monoclinic hafnium dioxide, barium incorporated on the hafnium sublattice adjacent to sulfur incorporated on the oxygen sublattice, charge +2, at a 3-fold site of O, C1 symmetry by HSE06 at r2SCAN's lattice → mean distance from S to 2 O neighbours (for the defect's S) 1.622 Å